According to transition-state theory on HSE06-D3(BJ)//r2SCAN+rVV10, the reaction O-H* + HfCl4 → O-HfCl3* + HCl at a full inhibitor layer of 1,2-ethanedithiol (bound by ethanedithiol + OH* → C2H5S2* + H2O; 3.3 per nm²) on amorphous HfO2 with 6.7 OH per 100 Å² of surface (lateral cell area 1.19 nm², under 10 Pa of gas) (remark: not checked against measurements; an unconfirmed saddle; one patch of a glass that a learned potential made; with estimated vibrations) has a log10 of the rate constant of the reaction from the adsorbed state in s⁻¹ (250 °C) of 2.2.
According to transition-state theory on rev-vdW-DF2//r2SCAN+rVV10, the reaction O-[C3H9Si]* + GaMe3 → O-GaMe2* + [C3H9Si]Me (GaMe3 = trimethylgallium) at a full inhibitor layer of (dimethylamino)trimethylsilane (bound by SiMe3(NMe2) + H* → SiC3H9* + C2H7N; 2.8 per nm²) on amorphous SiO2 with 4.1 OH per nm² (1.45 nm² cell, gas at 10 Pa) (remark: not checked against measurements; one patch of a glass that a learned potential made; the slab has a lower form; with estimated vibrations) has a log10 of the rate constant of the reaction from the adsorbed state in s⁻¹ (250 °C) of -11.8.
According to transition-state theory on optB88-vdW//r2SCAN+rVV10, the reaction Mo(NMe2)4 → Mo(NMe2)3* + NMe2* (Mo(NMe2)4 = tetrakis(dimethylamido)molybdenum) at a full inhibitor layer of butanethiol (bound by BuSH → C4H9S* + ½ H2; 6.1 per nm²) on bare W(110) surface (lateral cell area 1.48 nm², under 10 Pa of gas) (remark: not checked against measurements; a surface atom is drawn up, over an unknown barrier; from a constrained structure, not a true saddle; with estimated vibrations) has a log10 of the rate constant of the reaction from the adsorbed state in s⁻¹ (250 °C) of -76.6.
At the transition-state theory on optB88-vdW//r2SCAN+rVV10 level, the reaction Hf(NMe2)4 → Hf(NMe2)3* + NMe2* (Hf(NMe2)4 = tetrakis(dimethylamido)hafnium) on (2×2)-O/Ru(0001) with 1/4 ML of O at hcp sites (lateral cell area 1.01 nm², under 10 Pa of gas) (remark: r2SCAN+rVV10 missed its lab check on sticking probabilities; an approximate top, which may be no true saddle; crowded by its periodic images; the saddle may be that of another motion) shows a log10 of the rate constant of the reaction from the adsorbed state in s⁻¹ (250 °C) of 11.0.
According to transition-state theory on optB88-vdW//r2SCAN+rVV10, the reaction [C6H5N]H* + Y(MeCp)3 → [C6H5N]Y(MeCp)2* + MeCpH (Y(MeCp)3 = tris(methylcyclopentadienyl)yttrium) at a full inhibitor layer of aniline (bound by aniline → C6H6N* + ½ H2; 4.5 per nm²) on bare TiN(100) (1.78 nm² cell, gas at 10 Pa) (remark: not checked against measurements; from a constrained structure, not a true saddle; with estimated vibrations) has a log10 of the rate constant of the reaction from the adsorbed state in s⁻¹ (250 °C) of -39.2.
At the transition-state theory on rev-vdW-DF2//r2SCAN+rVV10 level, the reaction Co(CO)3(NO) → Co(CO)3* + NO* at a full inhibitor layer of aniline (bound by aniline → C6H6N* + ½ H2; 5.4 per nm²) on bare Cu(111) surface (lateral cell area 1.48 nm², under 10 Pa of gas) (remark: not checked against measurements; a structure isn't fully relaxed; a surface atom is drawn up, over an unknown barrier; from a constrained structure, not a true saddle; with estimated vibrations) shows a log10 of the rate constant of the reaction from the adsorbed state in s⁻¹ (250 °C) of -40.9.
At the transition-state theory on rev-vdW-DF2//r2SCAN+rVV10 level, the reaction O-H* + AlMe2(OiPr) → O-AlMe2* + iPrOH (AlMe2(OiPr) = isopropoxodimethylaluminium) at a full inhibitor layer of (dimethylamino)trimethylsilane (bound by SiMe3(NMe2) + H* → SiC3H9* + C2H7N; 2.7 per nm²) on amorphous Al2O3 with 7.2 OH per nm² (1.11 nm² cell, gas at 10 Pa) (remark: not checked against measurements; one patch of a glass that a learned potential made; the slab has a lower form; the top may be a constrained point on the way into the layer; with estimated vibrations) shows a log10 of the rate constant of the reaction from the adsorbed state in s⁻¹ (250 °C) of 3.2, a log10 of the reverse rate constant in s⁻¹ (250 °C) of 3.6 and a log10 of the reaction probability per collision (250 °C) of -8.9.
At the transition-state theory on optB88-vdW//r2SCAN+rVV10 level, the reaction MoO2Cl2 → MoOCl2* + O* at a full inhibitor layer of pinacolborane (bound by HBpin → BC6H12O2* + ½ H2; 2.6 per nm²) on bare Mo(110) surface (lateral cell area 1.54 nm², under 10 Pa of gas) (remark: not checked against measurements; from a constrained structure, not a true saddle; its electronic state is in doubt; the adsorbed precursor is ionized, so this holds only at about one per cell; the top may be a constrained point on the way into the layer; with estimated vibrations) shows a log10 of the rate constant of the reaction from the adsorbed state in s⁻¹ (400 °C) of -1.6.